Calculated properties

## monoclinic lithium holmium yttrium telluride Li3Ho2YTe6 in C2/m
r2SCAN+rVV10 results
dNN(Li–Te): 3.01 Å
dNN(Ho–Te): 3.05 Å
dNN(Y–Te): 3.07 Å

## monoclinic niobium iridium silicide Nb2IrSi2 in C2/m
r2SCAN meta-GGA results
dNN(Ir–Si): 2.33 Å
dNN(Nb–Si): 2.63 Å

## monoclinic AuSbSe in C2/c
r2SCAN+rVV10 results
dNN(Au–Se): 2.59 Å
dNN(Sb–Se): 2.62 Å

## orthorhombic potassium silver zirconium sulfide K2Ag2ZrS4 in C222
r2SCAN+rVV10 results
dNN(Zr–S): 2.43 Å
dNN(Ag–S): 2.57 Å
dNN(K–S): 3.40 Å

## Ce2Rh15Si7 in Pm-3m
r2SCAN meta-GGA results
dNN(Rh–Si): 2.33 Å
dNN(Ce–Rh): 2.41 Å

## orthorhombic intermetallic Ta2Co3Ru3 in Pmmm
r2SCAN meta-GGA results
dNN(Co–Ru): 2.62 Å
dNN(Ta–Co): 2.65 Å
dNN(Ta–Ru): 2.65 Å

## KAlO2 in Pbca
r2SCAN meta-GGA results
dNN(Al–O): 1.76 Å
dNN(K–O): 2.68 Å

## orthorhombic Ag(NH3)CN in Pbcm
r2SCAN+rVV10 results
dNN(N–H): 1.02 Å
dNN(C–N): 1.16 Å
dNN(Ag–C): 2.02 Å

## rhombohedral Rb3Tl3GeO8 in R-3m
r2SCAN meta-GGA results
dNN(Ge–O): 1.97 Å
dNN(Tl–O): 2.25 Å
dNN(Rb–O): 2.84 Å

## rhombohedral lithium promethium holmium telluride Li4PmHo3Te8 in R-3m
r2SCAN+rVV10 results
dNN(Li–Te): 2.99 Å
dNN(Ho–Te): 3.06 Å
dNN(Pm–Te): 3.12 Å

## tetragonal strontium calcium germanide Sr4CaGe3 in I4/mcm
r2SCAN meta-GGA results
dNN(Ge–Ge): 2.62 Å
dNN(Sr–Ge): 3.19 Å
dNN(Ca–Ge): 3.21 Å

## orthorhombic intermetallic Ba3Pt3Zn2 in Cmcm
r2SCAN meta-GGA results
dNN(Pt–Zn): 2.57 Å
dNN(Ba–Pt): 3.19 Å

## rhombohedral intermetallic Sr4MgGa2 in R-3m
r2SCAN meta-GGA results
dNN(Sr–Ga): 3.32 Å
dNN(Sr–Mg): 3.46 Å

## monoclinic rubidium potassium ruthenium oxide Rb2KRuO4 in C2
r2SCAN meta-GGA results
dNN(Ru–O): 1.83 Å
dNN(K–O): 2.59 Å
dNN(Rb–O): 2.75 Å

## tetragonal ruthenium aluminum silicide Ru2AlSi in P4/mmm
r2SCAN meta-GGA results
dNN(Ru–Al): 2.54 Å
dNN(Ru–Si): 2.54 Å

## La2Mn3Ge5 in Ibam
r2SCAN meta-GGA results
dNN(Mn–Ge): 2.50 Å
dNN(La–Ge): 3.08 Å

## cubic ordered Ta0.75Nb0.25 in Fm-3m
r2SCAN meta-GGA results
dNN(Ta–Nb): 2.86 Å
dNN(Ta–Ta): 2.86 Å

## orthorhombic intermetallic Ta6VW in Cmmm
r2SCAN meta-GGA results
dNN(Ta–Ta): 2.81 Å
dNN(Ta–W): 2.81 Å
dNN(Ta–V): 2.83 Å

## LaIr2Sb2 in P4/nmm
r2SCAN meta-GGA results
dNN(Ir–Sb): 2.59 Å
dNN(La–Ir): 3.45 Å

## orthorhombic sodium scandium neptunium oxide NaScNp2O8 in Cmmm
r2SCAN+U results
dNN(Np–O): 1.92 Å
dNN(Sc–O): 2.11 Å
dNN(Na–O): 2.24 Å

## tetragonal calcium platinum copper nitride Ca2PtCuN in P4/mmm
r2SCAN meta-GGA results
dNN(Cu–N): 1.84 Å
dNN(Ca–N): 2.45 Å
dNN(Ca–Pt): 3.06 Å

## tetragonal manganese rhodium antimonide Mn3Rh4Sb in I4/mmm
r2SCAN meta-GGA results
dNN(Mn–Rh): 2.65 Å
dNN(Rh–Sb): 2.68 Å

## hexagonal hafnium cobalt carbide HfCoC in P-62m
r2SCAN meta-GGA results
dNN(Co–C): 2.16 Å
dNN(Hf–C): 2.43 Å

## orthorhombic intermetallic Nb3Ir5 in Cmmm
r2SCAN meta-GGA results
dNN(Nb–Ir): 2.71 Å

## tetragonal ordered Hf0.5Ti1.5Sb in I4mm
r2SCAN meta-GGA results
dNN(Ti–Ti): 2.79 Å
dNN(Ti–Sb): 2.83 Å
dNN(Hf–Sb): 2.84 Å

## Y4Nb2Zn3C3 in C2/c
r2SCAN meta-GGA results
dNN(Nb–C): 2.12 Å
dNN(Zn–Zn): 2.48 Å
dNN(Y–C): 2.52 Å

## triclinic GaTeSe2 in P1
r2SCAN+rVV10 results
dNN(Ga–Se): 2.39 Å
dNN(Ga–Te): 2.60 Å
dNN(Te–Se): 2.71 Å

## hexagonal intermetallic YNiZn4 in P-6m2
r2SCAN meta-GGA results
dNN(Zn–Zn): 2.51 Å
dNN(Ni–Zn): 2.53 Å
dNN(Y–Ni): 2.96 Å

## orthorhombic intermetallic La3Ga2Sn2 in Immm
r2SCAN meta-GGA results
dNN(Ga–Ga): 2.43 Å
dNN(Ga–Sn): 2.70 Å
dNN(La–Sn): 3.31 Å
dNN(La–Ga): 3.34 Å

## hexagonal yttrium manganese aluminum silicide Y3MnAl3Si2 in P-62m
r2SCAN meta-GGA results
dNN(Mn–Al): 2.68 Å
dNN(Al–Si): 2.70 Å
dNN(Y–Mn): 2.87 Å

## rhombohedral intermetallic Mg2CuZn3 in R-3m
r2SCAN meta-GGA results
dNN(Cu–Zn): 2.53 Å
dNN(Mg–Zn): 2.95 Å

## triclinic Ba9Nb2O(CN2)N8 in P-1
r2SCAN meta-GGA results
dNN(C–N): 1.23 Å
dNN(Nb–N): 1.93 Å
dNN(Ba–N): 2.61 Å
dNN(Ba–O): 2.62 Å